Within r²SCAN+rVV10, the ligand transfer F* + HI → I* + HF, which hands I to a top Hf atom (originally bonded to 6 F) on HfF<sub>4</sub> surface with (100) orientation (1.52 nm² cell) is found to have a Bader charge of the reacting Hf atom at the transition state of 2.87 e, a Bader charge of the reacting F atom at the transition state of -0.70 e, a Bader charge of the reacting H atom at the transition state of 0.35 e and a Bader charge of the reacting I atom at the transition state of -0.25 e.